Computed values

formula	case	functional	remark	cobalt 2p3/2 core-electron binding energy shift (ΔCEBE) from the same level in the substrate [eV]	initial-state part of BE(Co 2p3/2) − BE(substrate Co 2p3/2) [eV]	relaxation contribution to the Co 2p3/2 chemical shift with respect to the substrate peak [eV]
clean Co(0001)	surface Co atom (bonded to 9 Co, and to Mo of the adsorbate; 0.1 Å below the adsorbate-free surface's top heavy atom) beside the adsorbed product of the step MoO2Cl2 → MoOCl2* + O*, surface coverage 1.19 nm⁻²	r2SCAN ΔSCF on r2SCAN+rVV10 geometries	its lab check passed, but had no case like this; the product may have lower forms; about the mean of a spin-split line	0.29	0.13	0.16